Relaxed structures from a DFT study of S on C's site next to a vacancy of Si in SiC (P63mc); 4H polytype, on the hexagonal site of C and the hexagonal site of Si

They can include metastable forms, forms that only their symmetry keeps from distorting, and reference structures, such as a clean host or a free molecule. Many lattices were held, and may come from another functional. Learned potentials proposed many of the starting structures, and made any amorphous part.

A supercell with the defect (79 C, 1 S and 79 Si atoms, net moment 2 μB), relaxed in HSE06:
159
Lattice="-6.1558 10.6622 0 7.6948 -2.6655 -10.0772 -12.3116 -5.3311 0" pbc="T T T"
Si -4.609 -2.66 -10.076
Si -3.08 0.005 -10.065
Si -0.009 0.001 -10.073
Si 3.076 0 -10.076
Si -4.615 2.659 -10.075
Si 1.536 2.67 -10.075
Si -3.081 5.32 -10.074
Si 0.003 5.325 -10.076
C -4.758 2.743 -8.255
C -1.383 2.754 -8.256
C -6.159 -5.337 -8.19
C -3.078 -5.33 -8.189
C -7.69 -2.667 -8.189
C -4.625 -2.676 -8.186
C -1.533 -2.672 -8.188
C 1.542 -2.664 -8.187
C 4.614 -2.665 -8.189
C -3.079 -0.136 -8.249
C -9.234 0 -8.188
C -6.159 -0.003 -8.185
C 0.004 -0.002 -8.181
C 3.08 -0.001 -8.188
C -10.776 2.67 -8.191
C -7.713 2.663 -8.188
C 1.556 2.665 -8.185
C -6.16 5.34 -8.188
C -3.077 5.334 -8.18
C 0.007 5.346 -8.186
Si -4.616 -6.218 -7.562
Si -6.156 -3.56 -7.563
Si -3.078 -3.551 -7.565
Si 0 -3.553 -7.563
Si -7.692 -0.889 -7.563
Si -4.605 -0.879 -7.577
Si -1.554 -0.872 -7.574
Si 1.538 -0.889 -7.561
Si 4.616 -0.891 -7.561
Si -9.242 1.777 -7.564
Si -6.153 1.778 -7.574
Si 0.002 1.773 -7.567
Si 3.087 1.776 -7.562
Si -7.695 4.44 -7.564
Si -4.613 4.431 -7.569
Si -1.541 4.445 -7.566
Si 1.539 4.442 -7.562
Si -3.08 7.108 -7.56
Si 0 7.115 -7.562
S -3.076 1.784 -5.911
C -7.698 -6.223 -5.666
C -9.223 -3.557 -5.665
C -6.162 -3.564 -5.666
C -3.079 -3.555 -5.665
C -10.771 -0.887 -5.663
C -7.696 -0.89 -5.666
C -4.635 -0.911 -5.662
C -1.526 -0.907 -5.662
C 1.538 -0.889 -5.664
C -12.313 1.789 -5.666
C -9.247 1.776 -5.666
C -6.186 1.774 -5.661
C 0.029 1.775 -5.659
C -10.775 4.445 -5.667
C -7.699 4.443 -5.664
C -4.628 4.466 -5.659
C -1.528 4.47 -5.66
C -6.154 7.111 -5.665
C -3.08 7.109 -5.663
Si -6.159 -5.336 -5.041
Si -10.743 -2.662 -5.038
Si -7.689 -2.666 -5.042
Si -4.628 -2.69 -5.041
Si -1.532 -2.682 -5.042
Si -3.081 -0.174 -4.987
Si -12.295 0.025 -5.039
Si -9.231 0.002 -5.042
Si -6.164 -0.005 -5.034
Si 0.007 -0.004 -5.034
Si 3.08 -0.002 -5.042
Si -10.776 2.673 -5.04
Si -7.724 2.669 -5.04
Si -4.772 2.754 -4.983
Si -1.384 2.757 -4.982
Si -9.238 5.332 -5.041
Si -6.17 5.349 -5.04
Si -3.078 5.341 -5.032
Si -4.616 7.999 -5.039
Si -1.541 7.999 -5.039
C -9.236 -5.333 -3.156
C -7.693 -2.664 -3.155
C -4.618 -2.67 -3.15
C -12.31 0.002 -3.153
C -9.231 0 -3.155
C -13.852 2.665 -3.152
C -10.774 2.666 -3.155
C -12.314 5.329 -3.155
C -9.234 5.331 -3.153
C -6.157 5.332 -3.151
C -7.695 7.996 -3.152
C -10.767 -2.664 -3.149
C -6.158 -0.002 -3.147
C -3.079 -0.009 -3.136
C 0.002 -0.001 -3.149
C -7.699 2.666 -3.149
C -4.626 2.67 -3.133
C -1.529 2.671 -3.134
C -3.077 5.334 -3.147
C -4.617 7.997 -3.15
Si -10.767 -4.442 -2.518
Si -7.697 -4.442 -2.526
Si -12.292 -1.765 -2.502
Si -9.226 -1.774 -2.517
Si -6.156 -1.782 -2.516
Si -3.079 -1.797 -2.503
Si -13.846 0.894 -2.516
Si -10.768 0.889 -2.522
Si -7.698 0.89 -2.516
Si -4.627 0.883 -2.514
Si -1.53 0.883 -2.516
Si -15.387 3.555 -2.518
Si -12.312 3.554 -2.517
Si -9.239 3.555 -2.516
Si -6.174 3.564 -2.501
Si -3.077 3.566 -2.514
Si -10.775 6.214 -2.517
Si -7.695 6.22 -2.52
Si -4.618 6.223 -2.516
Si -6.154 8.883 -2.517
C -10.772 -4.442 -0.625
C -12.308 -1.776 -0.617
C -9.23 -1.776 -0.625
C -6.153 -1.778 -0.621
C -13.847 0.889 -0.623
C -10.77 0.883 -0.644
C -7.693 0.89 -0.621
C -4.616 0.888 -0.624
C -1.54 0.888 -0.626
C -15.387 3.554 -0.623
C -12.312 3.552 -0.632
C -9.234 3.553 -0.629
C -6.158 3.556 -0.614
C -3.077 3.553 -0.624
C -13.856 6.223 -0.645
C -10.773 6.218 -0.629
C -7.688 6.223 -0.638
C -4.614 6.219 -0.623
C -9.234 8.881 -0.615
C -6.154 8.886 -0.623
Si -10.768 -2.666 0
Si -7.695 -2.673 -0.003
Si -15.386 0.002 -0.001
Si -9.239 0.002 -0.002
Si -6.159 -0.003 0
Si -3.079 -0.003 0
Si 0.002 -0.001 -0.002
Si -16.926 2.666 -0.001
Si -13.844 2.669 0
Si -1.538 2.664 0
Si -15.385 5.333 -0.003
Si -9.241 5.324 -0.003

A supercell with the defect (79 C, 1 S and 79 Si atoms), relaxed in HSE06:
159
Lattice="-6.1558 10.6622 0 7.6948 -2.6655 -10.0772 -12.3116 -5.3311 0" pbc="T T T"
Si 0.003 -5.339 -10.07
Si -6.16 0.004 -10.07
Si -3.08 0.001 -10.076
Si -4.622 2.67 -10.067
Si -7.677 2.664 -10.017
C -9.245 -0.216 -8.266
C -6.154 -5.334 -8.187
C -3.061 -5.31 -8.188
C -7.687 -2.675 -8.188
C -4.614 -2.662 -8.186
C -1.533 -2.657 -8.19
C 1.535 -2.655 -8.19
C 4.595 -2.665 -8.19
C -6.152 0.005 -8.185
C -3.075 -0.002 -8.186
C 0.002 -0.004 -8.189
C 3.085 0.001 -8.186
C 1.531 2.649 -8.187
C -7.605 2.718 -8.211
C -4.595 2.66 -8.181
C -1.535 2.652 -8.188
C -3.082 5.33 -8.188
C -0.025 5.307 -8.19
C -6.149 5.355 -8.183
S -10.554 2.509 -8.099
Si 0.001 -3.551 -7.561
Si -6.155 -3.541 -7.555
Si -3.065 -3.535 -7.559
Si -7.68 -0.877 -7.554
Si -4.621 -0.879 -7.56
Si -1.538 -0.886 -7.56
Si 1.54 -0.885 -7.56
Si -6.195 1.806 -7.573
Si -3.08 1.774 -7.56
Si -0.003 1.766 -7.559
Si 3.08 1.78 -7.559
Si -7.678 4.397 -7.57
Si -4.628 4.435 -7.564
Si -1.562 4.415 -7.559
Si -3.106 7.103 -7.558
Si -4.593 -6.068 -7.493
Si 4.614 -0.888 -7.548
Si 1.521 4.426 -7.548
Si -0.148 7.021 -7.497
C -7.695 -6.22 -5.658
C -9.234 -3.551 -5.664
C -6.159 -3.55 -5.661
C -3.08 -3.551 -5.664
C -10.783 -0.89 -5.66
C -7.695 -0.886 -5.664
C -4.62 -0.887 -5.663
C -1.54 -0.888 -5.663
C 1.539 -0.887 -5.664
C -6.151 1.78 -5.664
C -3.077 1.775 -5.662
C -0.002 1.775 -5.662
C -4.619 4.443 -5.664
C -1.544 4.438 -5.663
C -7.693 4.451 -5.664
C -6.158 7.113 -5.664
C -3.085 7.107 -5.663
C -12.34 1.772 -5.639
C -10.779 4.463 -5.639
C -9.243 1.781 -5.435
Si -7.679 2.676 -5.054
Si -6.167 -5.317 -5.022
Si -7.697 -2.657 -5.04
Si -4.617 -2.66 -5.039
Si -1.54 -2.665 -5.046
Si -9.235 -0.014 -5.039
Si -6.157 0.012 -5.044
Si -3.081 0.001 -5.045
Si 0 0 -5.044
Si 3.076 0.005 -5.041
Si -10.794 2.677 -5.022
Si -4.62 2.665 -5.045
Si -1.542 2.662 -5.042
Si 1.537 2.665 -5.042
Si -9.216 5.337 -5.029
Si -6.158 5.332 -5.046
Si -3.083 5.327 -5.042
Si -0.006 5.319 -5.023
Si -4.621 7.998 -5.044
Si -1.56 8.003 -5.02
C -9.227 -5.33 -3.157
C -10.771 -2.663 -3.154
C -7.695 -2.662 -3.153
C -6.156 0.001 -3.151
C -3.08 -0.003 -3.152
C -1.537 2.666 -3.151
C -6.154 5.33 -3.153
C -3.074 5.328 -3.153
C -7.7 7.991 -3.157
C -4.612 7.993 -3.156
C -4.618 -2.666 -3.15
C -12.314 -0.002 -3.142
C -9.235 -0.009 -3.138
C 0.003 -0.003 -3.148
C -13.856 2.667 -3.14
C -10.788 2.673 -3.132
C -7.687 2.671 -3.142
C -4.613 2.666 -3.149
C -12.313 5.333 -3.144
C -9.233 5.331 -3.144
Si -10.754 -4.436 -2.538
Si -7.69 -4.435 -2.514
Si -12.308 -1.779 -2.519
Si -9.229 -1.78 -2.513
Si -6.157 -1.774 -2.52
Si -3.08 -1.78 -2.525
Si -13.852 0.89 -2.514
Si -10.771 0.888 -2.516
Si -7.694 0.892 -2.523
Si -4.619 0.891 -2.523
Si -1.546 0.891 -2.541
Si -15.39 3.561 -2.512
Si -12.32 3.561 -2.503
Si -9.23 3.552 -2.519
Si -6.151 3.555 -2.517
Si -3.077 3.553 -2.521
Si -10.772 6.22 -2.515
Si -7.691 6.215 -2.521
Si -4.614 6.213 -2.53
Si -6.156 8.867 -2.549
C -6.158 8.863 -0.652
C -10.752 -4.434 -0.644
C -12.307 -1.777 -0.622
C -9.23 -1.779 -0.618
C -6.154 -1.775 -0.624
C -13.848 0.889 -0.621
C -10.771 0.889 -0.621
C -7.692 0.888 -0.625
C -4.612 0.888 -0.624
C -1.542 0.888 -0.632
C -3.07 3.55 -0.622
C -15.387 3.559 -0.625
C -12.314 3.557 -0.614
C -9.232 3.552 -0.622
C -6.15 3.553 -0.62
C -13.843 6.224 -0.639
C -10.769 6.218 -0.621
C -7.691 6.216 -0.623
C -4.613 6.206 -0.641
C -9.234 8.882 -0.626
Si 0.019 -0.011 -0.197
Si -13.842 -2.662 -0.006
Si -10.768 -2.663 -0.002
Si -12.311 0.004 0
Si -9.231 -0.001 -0.003
Si -6.157 -0.001 -0.004
Si -3.084 -0.009 -0.009
Si -7.693 2.663 -0.003
Si -4.613 2.665 -0.001
Si -9.235 5.326 -0.002
Si -6.151 5.328 -0.001
Si -3.075 5.33 -0.002
Si -10.779 7.992 -0.002
Si -7.703 7.987 -0.01
Si -4.602 7.991 -0.023
